Computed values

Crystal, Symmetry, System, Method, Remark, Net moment [μB/atom]
Co2MgNb, -, "(110)-oriented film, thickness of about 11 Å, with substitution of the outermost Mg by Ga", PBEsol, -, 0.0
Fe2MnNi2, R-3m, -, HISS, -, 2.4
PtPdNi2, R3m, "(11-20) surface, 6.7 Å film", PBEsol, -, 0.5
Al3BaCu6Eu2, C2/m, -, r²SCAN, -, 1.2
Cu2MnRh5(1 0 0), I4/mmm, 5.6 Å thick, PBEsol, -, 0.3
GdSn2Zn(1 0 1), P4/nmm, 11.9 Å thick, HSE06, -, 1.8
As2Eu2Ge, Cmc2_1, -, PBEsol, -, 2.8
AgPd4Sn, -, "(100)-oriented film, around 8 Å in thickness, indices relative to the ordered structure's axes, outermost Pd exchanged for Ni", PBEsol, -, 0.0
SrRh2O6, P-31m, -, TPSS, -, 0.3
Al3CrLa2(10-10), P6_3/mmc, 9.9 Å thick, HSE06, -, 0.5
Ce2O2S, P-3m1, -, r2SCAN+D3(BJ), doubtful: the smearing may have much effect on the result, 0.4
CGa2Ti6, Fm-3m, -, PBEsol+SOC, -, 0.2
Sc2Mn3Ge, P63/mmc, "(10-10) surface, 4.2 Å film", PBEsol, -, 0.9
Nb3Te8V, R-3m, "two-dimensional crystal, 3-layer", LDA, not the ground state, 0.1
CoFe4Mn2NiPd4, Pmm2, -, r²SCAN, doubtful: it relaxed to a cell whose proportions differ from the given one's by over 8%, 2.1
HfZrV2Se8, C2/m, "sheet, 1 layer", HSE06+D3(BJ), -, 0.2
CaIr2O6, P-31m, "(10-11) surface, 6.6 Å film", MVS, -, 0.4
CoPt3(1 1 1), Pm-3m, 4.4 Å thick, optB86b-vdW, -, 0.7
thortveitite-type As2Co2O7, -, -, HSE06, -, 0.5
CoCuLa2O6(11-20), R-3, 5.5 Å thick, PBEsol, -, 0.3
AgCo3Ir2, Pmm2, -, PBEsol, -, 0.8
beta-Mn2O7V2, C2/m, -, r2SCAN+rVV10, -, 0.9
Ba3IrO7(1 0 0), P4/mbm, 7.8 Å thick, HISS, -, 0.1
Co3NiO8, R-3m, "two-dimensional crystal, 2-layer", rVV10, -, 0.2
FeAsO4, Pmn21, -, r²SCAN, not the ground state, 0.8
CoPtSi(1 1 0), F-43m, 3.9 Å thick, PBEsol, -, 0.4
Co2Fe8Si(0 0 1), C2/m, 11.9 Å thick, r²SCAN, -, 2.3
Al8FeRh2, -, "(001)-oriented film, with a thickness of about 11 Å, orientation given in the ordered crystal's own axes", HISS, not the ground state, 0.1
Co8Fe3Ir3, Cmmm, -, r2SCAN+rVV10, -, 1.8
B1 AmP, -, -, PBEsol+D4, -, 3.0
NbO8TiV2, Pm, -, HSE06, -, 0.2
RuCo4Si5, Cmmm, -, MS-B86bl, -, 0.3